Calculated properties

Crystal & System & Functional & Remark & E$_a$ from the adsorbed state [eV] & Saddle-point energy relative to the separated reactants [eV] & Barrier for the back reaction of the adsorbed products [eV] & E$_a$,overall incl. desorption (largest energy increase from any state to a later one) [eV] \\
\hline
hydroxylated (101) surface of α-cristobalite SiO$_2$, 4.9 OH nm⁻², all single silanols & reaction O-W(NtBu)2(NMe2)* + H2O → O-W(NtBu)2(OH)* + HNMe2 (co-reactant's ligand exchange; following O-H* + W(NtBu)2(NMe2)2 → O-W(NtBu)2(NMe2)* + HNMe2; the grafted W is bonded to one O of the surface), surface cell area 1.63 nm² & rev-vdW-DF2//r2SCAN+rVV10 & r2SCAN+rVV10 missed its lab check on barriers & 0.57 & -0.13 & 0.54 & 0.86 \\